We ran r2SCAN on substitutional Ag on the Ni site (site 1 of 2) in Co3 Ni2 Pd5 [P3m1, No. 156] (16.7% Ag doping) and found that its D(E) averaged from about 0.4 eV below to about 0.4 eV above EF is 1.039 states/eV per atom, its near-EF spin polarization is -61.78 %, its total magnetic moment per cell is 25.96 μB and its maximum site-projected spin moment is 2.176 μB.
When Ba2 Ir3 O9 [I23, No. 197] is calculated with LDA, the D(E) averaged from about 0.4 eV below to about 0.4 eV above EF is 0.543 states/eV per atom.
We ran r²SCAN+rVV10 on a neutral O interstitial defect in Nb2 Ni3 Rh3 [Pmmm, No. 47] (32 atoms per supercell) and found that its D(E) averaged from about 0.4 eV below to about 0.4 eV above EF is 0.591 states/eV per atom.
We ran r2SCAN on substitutional Al on the In site (4-fold site) in Au2 Cu1 In2 Sn1 [P-4m2, No. 115] (substitution level 1/8) and found that its D(E) averaged from about 0.4 eV below to about 0.4 eV above EF is 0.353 states/eV per atom.